Simulation summary

With harmonic transition-state theory on optB88-vdW//rev-vdW-DF2, we obtain for the reaction Ru(chd)(CO)3* → Ru(cyclo[CH2CHCHCHCHCH])(CO)3* + H* on Ru(0001) precovered with 7.5 NH per nm² (1.59 nm² cell, chd: 1,3-cyclohexadiene) (remark: the same calculation in rev-vdW-DF2 missed its lab check on clean surfaces' barriers; a lower path, on which other bonds change too, may exist; may be too fast, as any rise to the separated fragments isn't counted) a log₁₀ of the forward rate constant kf (s⁻¹) at 200 °C of -2.9, a log₁₀ of the forward rate constant kf (s⁻¹) at 300 °C of 0.0, a log₁₀ of the forward rate constant kf (s⁻¹) at 400 °C of 2.1 and a log10 of the probability of reaction per impinging gas molecule at 300 °C, provided the layer does not block it of 0.0. With harmonic transition-state theory on RPBE//rev-vdW-DF2, we obtain for cyclo[CCCCHCH(O)CH]_ad + O_ad → cyclo[CCCCCH(O)CH]_ad + OH_ad on the (110) surface of Mo a log10 of the forward reaction rate per site in s⁻¹ at unit coverages and 200 °C of -4.4, a log10 of the forward reaction rate per site in s⁻¹ at unit coverages and 300 °C of -1.3, a log10 of the forward reaction rate per site in s⁻¹ at unit coverages and 400 °C of 0.8 and a log10 of the reverse rate coefficient in s⁻¹ per surface site at 300 °C, for unit coverages of the reacting species of 7.2.